According to r2SCAN+rVV10, BaSb2O6(11-20)/LaOS(201) has a work of separation per unit area of 1.56 J/m², a shortest nearest-neighbor distance across the interface of 1.96 Å and an interfacial dipole shift of 0.480 eV. At the r2SCAN+rVV10 level, Pm-3m RuAl(110) on Imma SiB3(010) shows a shortest nearest-neighbor distance across the interface of 2.20 Å and an interfacial dipole shift of 0.837 eV. At the r²SCAN level, the Re3Bi–amorphous ZrO2 interface (remark: a learned potential made the glass) shows an electrode work function (WF) after interface cleavage of 4.09 eV and an unrelaxed interfacial separation energy per unit area of 0.190 J/m². According to r²SCAN, a Cr3Si/SiGe(001) stack has a specific interfacial energy of 2.16 J/m². According to r2SCAN+rVV10 with HSE06 band edges, P-4m2 AlInAs2(112) [zincblende (110)] on P63/mmc MoSe2(0001) has a ΔE_v (film relative to the substrate) of 0.0726 eV and a ΔE_c (film relative to the substrate) of 0.0694 eV. At the r2SCAN+rVV10 level, the TiN(110)–Na(110) interface shows an interface separation energy of 1.51 J/m², a work of adhesion W_ad (at most 2γ_metal) of 0.526 J/m², a wetting angle of 0 degrees and a separation between the metal and substrate slabs of 1.90 Å. According to r2SCAN+rVV10, ScAl3N4(010) [wurtzite (11-20)]/CuGaSe2(103) has a work of separation per unit area of 0.874 J/m², a shortest nearest-neighbor distance across the interface of 1.93 Å and an interfacial dipole shift of -1.17 eV. At the HSE06 with r2SCAN's spin-orbit shift level, CaFI on SiH shows a theoretical energy gap of the bottom layer of 2.91 eV and a theoretical energy gap of the top layer of 5.25 eV.